Computed values

Formula; System; Functional; Remark; Result
surface step AlH3(N(CH3)3)* → N(CH3)3* + AlH3* on I-precovered Mo(110) (5.3 I per nm²); in-plane cell area 1.12 nm²; harmonic transition-state theory on RPBE//rev-vdW-DF2; "the layer rearranges into a higher form than its reference, and a lower one may exist; no saddle, and the path may rise further; may be too fast, as any rise to the separated fragments isn't counted"; log10 of the reaction probability per collision from the gas (300 °C, if the layer doesn't block it) -3.7
reaction Ir(C2H4)2(acac)* → Ir(CH3C(O)CC(CH3)O)(C2H4)2* + H* on Ir(211) precovered with 4.4 Al per nm²; 1.82 nm² cell, acac: acetylacetonate; harmonic transition-state theory on r2SCAN+rVV10//rev-vdW-DF2; "the same calculation in rev-vdW-DF2 missed its lab check on clean surfaces' barriers; the barrier may be far too high, as the path may not begin at the reactant's lowest pose; may be too fast, as any rise to the separated fragments isn't counted"; log10 of the reaction probability per collision from the gas (300 °C) 0.0